Calculated properties

NH2NH adsorbed on Rh(211) precovered with 1.7 (MeCp) per nm², 1.78 nm² cell / RPBE//rev-vdW-DF2 (remark: the same calculation in rev-vdW-DF2 missed its lab check on clean surfaces; the layer has a lower arrangement that the search missed) / formation energy relative to NH3(g) and H2(g) 1.34 eV
MFM capacitor of tetragonal (P4mm) PbZr0.5Ti0.5O3 (001) with its TiC(001) top and bottom electrodes shorted, 17 cation planes thick, ending in PbO, ordered alloy, rock-salt TiC strained to fit the film, abrupt single-domain model / LDA on r²SCAN+rVV10 geometries (remark: the same calculation in HSE06 missed its lab check; the electrode is strained by up to 7.7%; a band edge is near the Fermi level in r2SCAN+rVV10, so carriers may spill into the film) / electron Schottky barrier height with polarization pointing away from the interface 1.24 eV / electron Schottky barrier height with polarization pointing toward the interface -0.05 eV / hole injection barrier at the electrode from which the polarization points away 1.12 eV / hole barrier height for polarization directed toward the interface 2.41 eV
AlGaSb2 (P-4m2), Fe_Ga center, chemically ordered alloy / DD-RSH-CAM (remark: this method missed its lab check) / maximum stable charge state, q_max 0.00 e / q_min (lowest stable charge state) -1 e
wurtzite ZnO (P63mc), F on O's site next to a vacancy of Zn, net spin 2 μB at charge +1 and 1 μB at charge 0 / r2SCAN meta-GGA (remark: one charge would lose its carrier to a band; depends on the cell's size; such barriers missed their lab check, and real ones can be far lower) / Marcus-theory energy barrier to electron capture, initial charge +1 1.37 eV / classical hole trapping barrier from configuration-coordinate potential energy curves, defect charge 0 before capture 0.15 eV / Marcus barrier for hole capture in charge state 0 0.15 eV
a-InGaZnO (In:Ga:Zn = 3:1:1), O atom (bonded to 2 In and 2 Zn at 2.05 to 2.17 Å), non-defective cell, melt-quench realization 7 / r²SCAN with semicore states (remark: such values missed their lab check; a learned potential made the glass) / electric quadrupole coupling constant C_Q of the O-17 nucleus 2.20 MHz
baddeleyite (zirconium dioxide), (La_Zr–Nb_Zr) defect complex, charge +1, spin 1/2, about C1 symmetry, nucleus: La with 7 O at 2.31 to 2.43 Å, part of the defect, 4.39 Å from the atom with the most spin / r²SCAN on HSE06 geometries (remark: a lower, rearranged state exists) / spin density integrated over the atom's Voronoi cell 0.024 electrons
V_N near the SiO2/Al0.25Ga0.75N interface on the polar faces of Al0.25Ga0.75N, 0.7 Å into the Al0.25Ga0.75N from interface 2, the N face, (000-1), of Al0.25Ga0.75N against SiO2, at a site bonded to 1 Al + 2 Ga + 1 Si / HISS (remark: one site in one model; the defect moves or rebonds away from this site; the same calculation in HSE06 missed its lab check) / effective electron correlation energy, U_eff, of the defect in charge state 0 0.31 eV
non-crystalline Ga-Zn oxide of metal composition Ga:Zn = 1:2, O atom (neighbours Ga at 1.83 Å (which has 4 O), Ga at 1.99 Å (5 O), Zn at 2.05 Å (4 O), Zn at 2.43 Å (5 O)), undefected host, quenched structure no. 6, broadening width 1 eV, energies corrected to reproduce the experimental peak in ZnO / LAK with a full core hole on r²SCAN geometries (remark: not checked against measurements; a learned potential made the glass) / O K-edge XANES peak height (absolute cross section, peak 1 of 2) 1.06 Mb / oxygen K-edge photoabsorption cross section at peak 2 of 2 0.58 Mb
diamond-cubic germanium, Pd_Ge center, lowest formation energy configuration for each q / r2SCAN meta-GGA / algebraically smallest eigenvalue of Pij, the elastic dipole tensor, in the +1 charge state with EF at the valence-band edge (positive if the crystal expands) -2.0 eV / elastic dipole tensor, middle principal component, q = +1, EF at VBM, positive if the defect expands the lattice -2.0 eV / highest principal component of the elastic dipole tensor, P_max (charge state +1, Fermi level at the valence band maximum, positive for expansion of the host) 3.9 eV
bond cleavage in CH3OH* to yield CH2OH* and H* on Mo(321) with an acetylacetonate adlayer of 1.8 ligands nm⁻², 1.67 nm² cell, acac: acetylacetonate / optB88-vdW//rev-vdW-DF2 (remark: the same calculation in rev-vdW-DF2 missed its lab check on clean surfaces' barriers; the layer has a lower arrangement that the search missed; the clean surface's cell may differ in width) / transition-state energy relative to that on the clean surface, both referenced to the gas phase -0.03 eV
non-crystalline In-Ga oxide of metal composition In:Ga = 1:5, O atom (bonded to 4 Ga at 1.86 to 2.14 Å), non-defective cell, melt-quench realization 8 / r²SCAN with semicore states (remark: such values missed their lab check; a learned potential made the glass) / electric quadrupole coupling constant C_Q of the O-17 nucleus 2.57 MHz
zincblende zinc sulphide, Mn_i center / DD-RSH-CAM (remark: a lower state may be missing; this method missed its lab check on levels) / zero-phonon line for hole capture in charge state +1 3.31 eV / lattice reorganization energy λ (h⁺ capture, initial q = +1) 1.14 eV / average phonon energy for hole capture in charge state +1 25 meV / lower-bound Huang-Rhys factor for capture of a hole by the defect with charge +1 45.3 / crossing-point barrier for nonradiative multiphonon hole capture by the center in charge state +1 1.03 eV / luminescence band maximum for radiative capture of a hole by the defect with charge +1 2.17 eV
six-coordinate site of α-AlF3(01-12), ligand transfer F* + SiBr4 → Br* + SiFBr3, which hands Br to a top Al atom (originally bonded to 6 F), surface unit cell of 1.92 nm² / r²SCAN+rVV10 / ZPVE correction to the adsorption energy before reaction 0.03 eV / ZPE correction to the reaction energy (separated reactants → separated products) 0.00 eV
MgO (Fm-3m), Ti on Mg's site next to interstitial H, in its lowest form at each charge / r2SCAN meta-GGA (remark: the supercell may bias an open shell's anisotropy; not checked against measurements) / lowest eigenvalue of the elastic dipole tensor in charge state 0 (positive for lattice expansion) 6.5 eV / middle principal value of the elastic dipole tensor Pij at q = 0 (positive = expands the crystal) 8.2 eV / largest principal value of the elastic dipole tensor in charge state 0 (positive for lattice expansion) 10.3 eV
reaction Ru(Me-amd)(CO)* → Ru(CO)* + Me-amd* on Ru(10-15) precovered with 11.8 O per nm², 1.35 nm² cell, Me-amd: N,N'-dimethylacetamidinate / RPBE//rev-vdW-DF2 (remark: the layer rearranges into a higher form than its reference, and a lower one may exist; the saddle has no imaginary mode on a rigid slab; the search may have missed a lower arrangement of the layer; DFT didn't follow the whole path) / activation energy of the reverse reaction from the separately adsorbed products 2.59 eV
reaction PtCl2(CO)2* → PtCl2(CO)* + CO* on Si-terminated PtSi(011) (axes b < a < c) precovered with 5.7 I per nm², 1.58 nm² surface supercell / harmonic transition-state theory on r²SCAN+rVV10//rev-vdW-DF2 (remark: the same calculation in rev-vdW-DF2 missed its lab check on clean surfaces' barriers; the surface itself rearranges; the layer rearranges into a higher form than its reference, and a lower one may exist; getting through the layer probably has a higher barrier; only an estimate, as no saddle converged; may be too fast, as any rise to the separated fragments isn't counted) / decadic logarithm of the reactive sticking coefficient at 300 °C in the absence of blocking by the layer -11.3
clean p(2×2)-reconstructed Si(100) surface with asymmetric dimers, band of the Si-N stretch of N bonded to two C and Si (mixed with the N-C stretch of CH3 bonded to N; one mode per cell) at the reacting site after the step Hf(NEtMe)4 → Hf(NEtMe)3* + NEtMe*, 1.2 nm² supercell / r²SCAN+rVV10 (remark: not checked against measurements; the product may have lower forms) / IR intensity per cell with the field normal to the surface 3.1 km/mol
near-interface O vacancy in a-SiO2/β-Ga2O3(010), 0.4 Å into the amorphous SiO2 from interface 1, at a site bonded to 2 Ga + 1 Si, Fermi level at the VBM of β-Ga2O3, against O2 molecules / r2SCAN meta-GGA (remark: one site in one model; not checked against measurements) / defect formation energy in charge state 0 4.59 eV
a-InGaZnO (In:Ga:Zn = 4:2:3), O atom (bonded to 2 In and 1 Ga; 3.14 Å from the defect) at an O vacancy (charge 0; the missing O was bonded to 1 In, 1 Ga and 1 Zn; nearest metals Ga at 1.7 Å, Zn at 1.9 Å, In at 2.4 Å, Zn at 3.0 Å and Zn at 3.5 Å) / LAK on r²SCAN geometries (remark: such values missed their lab check; a learned potential made the glass) / electric quadrupole coupling constant C_Q of the O-17 nucleus 3.94 MHz
the gas-phase dissociation TiEt4⁺ (rearranged) → TiEt3⁺ (rearranged) + C2H5 / ωB97M-V//ωB97X-D3(BJ) (remark: not checked against measurements) / reaction energy for dissociation at 0 K 0.51 eV
a-InGaZnO (In:Ga:Zn = 3:2:1), In atom (bonded to 5 O; 3.19 Å from the defect) at interstitial H (charge -1; as a hydroxyl; nearest metals Ga at 2.3 Å, Zn at 2.6 Å, In at 2.7 Å, Ga at 2.7 Å and Ga at 3.0 Å) / LAK on r²SCAN geometries (remark: such values missed their lab check, which had only other elements; a learned potential made the glass; it may ionize in a larger cell; metals trap two of the electrons, and in HSE06 such forms are almost never as stable as charge +1) / quadrupole coupling constant C_Q of ¹¹⁵In -128 MHz
diffusion of the interstitial C along the coincidence interface of IrAl(110) with O-terminated α-quartz SiO2(0001), domain-matched at 10:6 surface unit cells, 0° twist, SiO2 carrying strains of 1.4% and -0.6% / RPBE (remark: the same calculation in r2SCAN missed its lab check; an idealized interface) / E_seg relative to the same defect in bulk IrAl (negative = bound) -4.34 eV
gas-phase ion-pair formation e⁻ + NiMe2(cod) → NiMe2⁻ + cod⁺ + e⁻, cod: 1,5-cyclooctadiene / r²SCAN-D4//ωB97X-D3(BJ) (remark: not checked against measurements) / Eth (thermochemical, 0 K) 8.96 eV
amorphous In-Ga-Zn oxide (In:Ga:Zn = 1:3:2), O atom (bonded to 2 In and 1 Zn at 1.86 to 2.09 Å), defect-free, quenched sample 6 / LAK on r²SCAN geometries (remark: such values missed their lab check; a learned potential made the glass) / electric quadrupole coupling constant C_Q of the O-17 nucleus 3.85 MHz